DFT results

* Sc2Au2In in P4/mbm: r2SCAN meta-GGA volume 20.2 Å^3/atom